RePt₆Cu₂ (P3̄m1) | r²SCAN+rVV10 | ρ: 19.14 g cm⁻³ | formation energy with respect to competing phases: 39 meV/atom | atomisation energy per atom: 6.01 eV atom⁻¹ | electronic DOS g(EF): 0.81 per eV per atom
Li5NBr2 (P4/mmm) | r²SCAN+rVV10 | ρ: 2.18 g cm⁻³ | formation energy with respect to competing phases: 149 meV/atom | atomisation energy per atom: 2.95 eV atom⁻¹
Ni₃P (R3) | DFT (r2SCAN) | ρ: 7.99 g cm⁻³ | atomisation energy per atom: 4.67 eV atom⁻¹ | electronic DOS g(EF): 0.573 per eV per atom [experimental value: Ni3P (I-4): density 7.9 g/cm³ (pycnometry)]
Ba₃Sr₂Ge₃ (I4cm) | DFT (r2SCAN) | ρ: 4.64 g cm⁻³ | atomisation energy per atom: 3.30 eV atom⁻¹ | electronic DOS g(EF): 0.344 per eV per atom
In2GeF6 (P-3m1) | DFT (r2SCAN) | ρ: 4.84 g cm⁻³ | formation energy with respect to competing phases: 163 meV/atom | atomisation energy per atom: 3.88 eV atom⁻¹
NaLi₂Sb (Fm3̄m) | DFT (r2SCAN) | ρ: 3.34 g cm⁻³ | formation energy with respect to competing phases: -12 meV/atom | atomisation energy per atom: 2.39 eV atom⁻¹
RbYS2 (R-3m) | DFT (r2SCAN) | ρ: 3.61 g cm⁻³ | formation energy with respect to competing phases: -200 meV/atom | atomisation energy per atom: 4.85 eV atom⁻¹
Li₄CaSn₄Te₇ (P2₁/m) | DFT (r2SCAN) | ρ: 5.11 g cm⁻³ | formation energy with respect to competing phases: 32 meV/atom | atomisation energy per atom: 3.12 eV atom⁻¹
CaCuGa (Pnma) | r²SCAN+rVV10 | ρ: 5.03 g cm⁻³ | formation energy with respect to competing phases: -3 meV/atom | atomisation energy per atom: 3.51 eV atom⁻¹ | electronic DOS g(EF): 0.40 per eV per atom
Pd₂PtH₂ (Pbam) | DFT (PBEsol) | ρ: 13.28 g cm⁻³ | electronic DOS g(EF): 0.272 per eV per atom
Pb₂ZrTiO₆ (R3) | r²SCAN+rVV10 | ρ: 8.11 g cm⁻³ | formation energy with respect to competing phases: 24 meV/atom | atomisation energy per atom: 6.09 eV atom⁻¹
K₂Rh₄P₃ (I4/mmm) | DFT (r2SCAN) | ρ: 4.80 g cm⁻³ | formation energy with respect to competing phases: 24 meV/atom | atomisation energy per atom: 4.48 eV atom⁻¹ | electronic DOS g(EF): 0.51 per eV per atom